Calculated properties

[r2SCAN] La2NiZnPb2 [P3m1]: shear modulus = 33 GPa, Young's modulus = 84 GPa
[r2SCAN] ScMg5Au4 [Pmn21, No. 31]: shear modulus = 29 GPa, Young's modulus = 77 GPa
[r²SCAN+rVV10] BaH3BO4 [P-1, No. 2]: shear modulus = 25 GPa, Young's modulus = 65 GPa
[r²SCAN+rVV10] RbSc2HTe2 [P4/mmm, No. 123]: shear modulus = 23.2 GPa, Young's modulus = 57 GPa
[r2SCAN] CaMo2O7 [P-1, No. 2]: shear modulus = 12 GPa, Young's modulus = 30 GPa
[r2SCAN] Th2SbTe [Fm-3m, No. 225]: shear modulus = 50.6 GPa, Young's modulus = 127 GPa
[r²SCAN+rVV10] hexagonal Bi2Ge2Te5: shear modulus = 24 GPa, Young's modulus = 59 GPa
[r²SCAN+rVV10] cubic TlI: shear modulus = 11 GPa, Young's modulus = 28 GPa
[r2SCAN] TiMnP [P-62m], no spin: shear modulus = 130 GPa, Young's modulus = 326 GPa
[r2SCAN] Rb2SrTa2O7 [I4/mmm]: shear modulus = 53.7 GPa, Young's modulus = 136 GPa
[r²SCAN+rVV10] NaAu2P3 [C2/c]: shear modulus = 23 GPa, Young's modulus = 62 GPa
[r²SCAN+rVV10] CsVO3 [Pbcm, No. 57]: shear modulus = 15.5 GPa, Young's modulus = 39.9 GPa
[r2SCAN] SrNi2AsP [P4/nmm, No. 129]: shear modulus = 37 GPa, Young's modulus = 96 GPa
[r2SCAN] Y2Ni2Ge [Immm]: shear modulus = 39 GPa, Young's modulus = 104 GPa
[r²SCAN+rVV10] TlLuMg3S5 [P21/m]: shear modulus = 40 GPa, Young's modulus = 99 GPa
[r2SCAN] SrTi(BO3)2 [P-31c, No. 163]: shear modulus = 50 GPa
[r2SCAN] ScTaB3 [Cmcm, No. 63], no spin: shear modulus = 223 GPa, Young's modulus = 511 GPa
[r2SCAN] CaMoO4 [Cmcm, No. 63]: shear modulus = 23 GPa, Young's modulus = 60 GPa; vs observed: CaMoO4 (I41/a): shear modulus = 40 GPa, Young's modulus = 103 GPa
[r2SCAN] HfCrGe [I4/mmm]: shear modulus = 88 GPa, Young's modulus = 215 GPa
[r²SCAN+rVV10] Ta3As2O10F [C2, No. 5]: shear modulus = 40 GPa, Young's modulus = 98 GPa
[PBE] GdPt7 [Fm-3m, No. 225]: shear modulus = 55 GPa, Young's modulus = 151 GPa
[r2SCAN] NiBe4Al [F-43m, No. 216]: shear modulus = 152 GPa, Young's modulus = 340 GPa
[r²SCAN+rVV10] Bi2O3 [P213]: shear modulus = 24 GPa, Young's modulus = 60 GPa; vs observed: Bi2O3 (β (tetragonal)): Young's modulus = 90 GPa (490 nm film on fused quartz, (021) oriented, nanoindentation)
[r2SCAN] galena (PbS) [Fm-3m, No. 225]: shear modulus = 32 GPa, Young's modulus = 81 GPa; vs observed: shear modulus = 33 GPa (cubic, polycrystal, 293 K), Young's modulus = 84 GPa (cubic, polycrystal, 293 K)
[r2SCAN] LaBC5 [C2221, No. 20]: shear modulus = 101 GPa, Young's modulus = 253 GPa
[r²SCAN+rVV10] K3Sc3Zr2O10 [C2/m, No. 12]: shear modulus = 50 GPa, Young's modulus = 125 GPa
[r2SCAN] Sc2Mg3Ni2 [Cmmm, No. 65]: shear modulus = 28 GPa, Young's modulus = 73 GPa
[r²SCAN+rVV10] LiCaBi [Pnma]: shear modulus = 27 GPa, Young's modulus = 65 GPa
[PBE] V3CrSiB4 [Pmmn, No. 59]: shear modulus = 212 GPa, Young's modulus = 501 GPa
[PBE] B2 TiNi: shear modulus = 30 GPa, Young's modulus = 85 GPa; vs observed: Young's modulus = 83 GPa (austenite, approximate); TiNi (phase not stated): shear modulus = 27 GPa (parent (austenite) phase)
[r2SCAN] B2 NiGa: shear modulus = 50.5 GPa, Young's modulus = 138 GPa
[r2SCAN] CaZnPb [P63/mmc, No. 194]: shear modulus = 29 GPa, Young's modulus = 70 GPa